C15H10BrClO (space group P-1) by r2SCAN+rVV10 → nearest neighbours (C–H) 1.08 Å, nearest neighbours (C–O) 1.23 Å, nearest neighbours (C–C) 1.35 Å, nearest neighbours (C–Cl) 1.73 Å, nearest neighbours (C–Br) 1.90 Å
CuNi2Sc4 (space group R-3m, no. 166) by r2SCAN → nearest neighbours (Sc–Ni) 2.68 Å, nearest neighbours (Sc–Cu) 2.76 Å